Computed values

formula; symmetry; system; functional; remark; result
Sn2Cd3Se4Te; I4mm; on the lattice of Sn2Ge3Se4Te; PBE; -; density of states N(E) averaged over approximately E_F ± 0.2 eV 0.124 states/eV per atom
HfTa2Si6; C222, #21; -; LDA; -; density of states N(E) averaged over approximately E_F ± 0.2 eV 0.204 states/eV per atom
FeCdIn8; C222, #21; -; PBE; -; "density of states N(E) averaged over approximately E_F ± 0.2 eV 0.557 states/eV per atom; spin polarization ratio near the Fermi energy -27.99 %; largest local spin magnetic moment μ_spin 1.724 μ_B"
VS2 (vanadium disulfide); -; ultrathin sheet, +0.8% biaxial strain in its plane; PBEsol; doubtful: a missing or small moment may come from starting with too little spin, or none; density of states N(E) averaged over approximately E_F ± 0.2 eV 0.781 states/eV per atom
ordered Hf0.5Ti0.5Se2; Cmmm, #65; -; LAK; -; density of states N(E) averaged over approximately E_F ± 0.2 eV 0.066 states/eV per atom
TaNbV; Imma, #74; -2.25% biaxial strain in the (001) plane; PBE; doubtful: the average over energy may be far from the value at the Fermi level itself, and can even change the other way; density of states N(E) averaged over approximately E_F ± 0.2 eV 0.983 states/eV per atom
K2BiNbO6; Pmm2, #25; -; PBEsol; doubtful; density of states N(E) averaged over approximately E_F ± 0.2 eV 0.147 states/eV per atom
cubic perovskite PbMoO3; -; on the lattice of BaMoO3; PBE; -; "density of states N(E) averaged over approximately E_F ± 0.2 eV 0.450 states/eV per atom; G_VRH 44.01 GPa; VRH Young's modulus 120.8 GPa; second-order elastic constant C11 242.9 GPa; second-order elastic constant C12 115.9 GPa; second-order elastic constant C44 34.32 GPa"
RuCo2Ni; P3m1, #156; -; PBEsol; -; "density of states N(E) averaged over approximately E_F ± 0.2 eV 1.173 states/eV per atom; mean Fermi velocity ⟨v_F⟩ 2.820 10⁵ m/s; spin polarization ratio near the Fermi energy -28.81 %; largest local spin magnetic moment μ_spin 1.650 μ_B; direction-averaged Drude plasma frequency 5.652 eV; Drude plasma frequency for light polarized in the basal plane 6.060 eV"
Cr6RuRhN2; P4/mmm, #123; -; RPBE; -; density of states N(E) averaged over approximately E_F ± 0.2 eV 1.306 states/eV per atom
FeCoGa2; P4/mmm; -; PBE; -; "density of states N(E) averaged over approximately E_F ± 0.2 eV 0.726 states/eV per atom; mean Fermi velocity ⟨v_F⟩ 2.733 10⁵ m/s; spin polarization ratio near the Fermi energy -52.33 %; largest local spin magnetic moment μ_spin 0.493 μ_B"
TaVRe; Imma, #74; -1% uniaxial strain along [001]; PBE; -; density of states N(E) averaged over approximately E_F ± 0.2 eV 0.859 states/eV per atom
HfTiNbN3; Imm2, #44; -; PBE; -; density of states N(E) averaged over approximately E_F ± 0.2 eV 0.360 states/eV per atom
CdCrTe2; R3m; -; r2SCAN; -; "density of states N(E) averaged over approximately E_F ± 0.2 eV 0.472 states/eV per atom; mean Fermi velocity ⟨v_F⟩ 3.673 10⁵ m/s; spin polarization ratio near the Fermi energy 100 %; largest local spin magnetic moment μ_spin 3.910 μ_B"
YCd3; Fm-3m; at 3 GPa; PBEsol; -; "density of states N(E) averaged over approximately E_F ± 0.2 eV 0.310 states/eV per atom; mean Fermi velocity ⟨v_F⟩ 8.538 10⁵ m/s"
Ta2VCN2; P3m1; -; PBEsol; -; "density of states N(E) averaged over approximately E_F ± 0.2 eV 0.488 states/eV per atom; direction-averaged Drude plasma frequency 3.682 eV; Drude plasma frequency for light polarized in the basal plane 4.427 eV; intraband plasma energy for polarisation parallel to the c axis 1.214 eV; directionally averaged resistivity–mean free path product 12.85 10⁻¹⁶ Ω m²; resistivity–mean free path product in the basal plane 8.908 10⁻¹⁶ Ω m²"